According to the study of a defect (r2SCAN+rVV10, against HSE06's band edges), interstitial chlorine in BeAl₂O₄ (Fd3̄m) has a defect's formation energy in mid-gap, under the growth that favours it of 9.79 eV and a mid-gap cost of interstitial Cl from its element of 8.59 eV.

According to r2SCANh, RuNbO₄ (P2₁/c) has a calculated band gap of 0.75 eV.

According to optB86b-vdW, Si₃₁P₂Se₃₁S₃₂ (P1) has a formation energy of -0.49 eV/atom.

According to r2SCAN, against HSE06's band edges, interstitial neon in GaAlO₃ (Pna2₁) has a defect's donor level, below the conduction-band bottom of 3.53 eV and a defect's deepest level, from the nearer band edge of 1.94 eV.